DFT results

With r²SCAN, we obtain for V6CoSi (Pm-3) a Re(ε) at 633 nm of -10 and an ε$_{2}$ at 633 nm of 34.
With r²SCAN, we obtain for tetragonal AlRu$_{4}$Ti$_{3}$ (I4/mmm, #139) a volume of 14 Å3/atom.